r2SCAN+rVV10//rev-vdW-DF2 gives BHCl2(a) → BHCl(a) + Cl(a) on the Ru(0001) facet (remark: the same calculation in rev-vdW-DF2 missed its lab check) an activation barrier relative to the adsorbed reactant of 0.07 eV and a transition-state energy referenced to the vapour-phase reactant of -2.47 eV.

r2SCAN+rVV10//rev-vdW-DF2 gives OSiO(a) → SiO(a) + O(a) on the Mo(110) facet (remark: the same calculation in rev-vdW-DF2 missed its lab check) an activation barrier relative to the adsorbed reactant of 0.20 eV.

rev-vdW-DF2 predicts that the reaction AlCpCl* → Al(Cp)* + Cl* on Al/Rh-terminated RhAl(110) (remark: this method missed its lab check) has an activation barrier relative to the adsorbed reactant of 0.66 eV.

r2SCAN+rVV10//rev-vdW-DF2 predicts that the reaction Rh(cod)(Cp)* → Rh(cyclo[CCHCHCHCH])(cod)* + H* on Rh(111) (cod: 1,5-cyclooctadiene) (remark: the same calculation in rev-vdW-DF2 missed its lab check; the slab's lower magnetic state isn't used) has an activation barrier relative to the adsorbed reactant of 0.53 eV and a transition-state energy referenced to the vapour-phase reactant of -1.40 eV.

rev-vdW-DF2 predicts that Ir(211): C2H2* → 2 CH* (remark: this method missed its lab check) has an activation barrier relative to the adsorbed reactant of 1.13 eV and a transition-state energy referenced to the vapour-phase reactant of -2.29 eV.

rev-vdW-DF2 gives the reaction Mo(N(CH3)2)* → Mo* + N(CH3)2* on Si-terminated hexagonal MoSi2(10-11) (remark: this method missed its lab check; the saddle has no imaginary mode on a rigid slab) an activation barrier relative to the adsorbed reactant of 0.83 eV.